With optB88-vdW//rev-vdW-DF2, we obtain for the reaction Rh(acac)(cod)* → Rh(CH3C(O)CHC(CH2)O)(cod)* + H* on Rh(211) precovered with 5.6 CH3 per nm² (1.78 nm² cell, acac: acetylacetonate, cod: 1,5-cyclooctadiene) (remark: the same calculation in rev-vdW-DF2 missed its lab check on clean surfaces' barriers) a forward barrier Ea,fwd, referenced to the adsorbed reactant of 0.96 eV and an ETS relative to the gas-phase reactant of -0.15 eV.
Calculations on the elementary step (CH₃)₂NNH₂* → N(CH₃)₂* + NH₂* over Ru(0001) in the presence of 2.0 preadsorbed CH₂CHCHCH₂ species per nm² (1.02 nm² surface supercell) with r²SCAN+rVV10//rev-vdW-DF2 (remark: the same calculation in rev-vdW-DF2 missed its lab check on clean surfaces' barriers) yield a forward barrier Ea,fwd, referenced to the adsorbed reactant of 0.36 eV and an ETS(covered) − ETS(clean), both relative to the gas phase of 0.64 eV.
With optB88-vdW//rev-vdW-DF2, we obtain for cyclo[C(CH₂CH₃)CH₂CH₂CH₂CH]* → cyclo[C(CH₂CH₃)CH₂CH₂CHCH]* + H* on Co/Si-terminated CoSi₂(110) (remark: the same calculation in rev-vdW-DF2 missed its lab check) a forward barrier Ea,fwd, referenced to the adsorbed reactant of 0.91 eV and an ETS relative to the gas-phase reactant of -0.40 eV.
With RPBE//rev-vdW-DF2, we obtain for the reaction SiHC(CH3)(NCH3)2* → Me-amd* + SiH* on Ni/Si-terminated NiSi(010) (axes b < a < c) (Me-amd: N,N'-dimethylacetamidinate) a forward barrier Ea,fwd, referenced to the adsorbed reactant of 0.32 eV.
Calculations on the reaction IrCl(CO)3* → IrCl(CO)2* + CO* on Al/Ir-terminated IrAl(110) precovered with 2.0 CH3CH(CH2)CH3 per nm² (1.02 nm² cell) with optB88-vdW//rev-vdW-DF2 (remark: the same calculation in rev-vdW-DF2 missed its lab check on clean surfaces' barriers; a bond is so stretched that an adsorbate may be little more than its pieces; an adsorbed state may be short-lived; it may split as it lands; further bonds break past the saddle) yield a forward barrier Ea,fwd, referenced to the adsorbed reactant of 0.35 eV.
Calculations on the reaction AlH3I* → AlH3* + I* on Al/Cu-terminated θ-CuAl2(101) with rev-vdW-DF2 (remark: this method missed its lab check) yield a forward barrier Ea,fwd, referenced to the adsorbed reactant of 0.16 eV.
Calculations on the elementary step SiClF₃* → SiClF₂* + F* on the Si-terminated ZrSi₂(021) surface, axes c < a < b with optB88-vdW//rev-vdW-DF2 (remark: the same calculation in rev-vdW-DF2 missed its lab check; the saddle is mainly another motion than the bond's breaking) yield a forward barrier Ea,fwd, referenced to the adsorbed reactant of 0.35 eV and an ETS relative to the gas-phase reactant of 0.02 eV.
Calculations on cyclo[C(CH₂CH₃)CH₂CH₂CH₂CH₂]* → cyclo[C(CH₂CH₃)CH₂CH₂CH₂CH]* + H* on Al/Ru-terminated RuAl(110) with rev-vdW-DF2 (remark: this method missed its lab check) yield a forward barrier Ea,fwd, referenced to the adsorbed reactant of 0.01 eV.